crystal	case	method	remark	Ea for desorption of the gaseous product (Arrhenius, 250 °C) [eV]	log10 of the pre-exponential of the product desorption step in s⁻¹ at 250 °C	log10 of the desorption rate constant of the gaseous product in s⁻¹ at 250 °C
HfO2 (amorphous, bare surface)	reaction [C4H9S]* + Hf(NMe2)4 → NMe2* + [C4H9S]Hf(NMe2)3 (Hf(NMe2)4 = tetrakis(dimethylamido)hafnium) at a full inhibitor layer of butanethiol (bound by BuSH → C4H9S* + H*; 0.8 per nm²), lateral cell area 1.19 nm², under 10 Pa of gas	transition-state theory on r2SCAN+rVV10	not checked against measurements; in the adsorbed product the ligand only bridges to the surface; one patch of a glass that a learned potential made; with estimated vibrations	1.35	22.3	9.3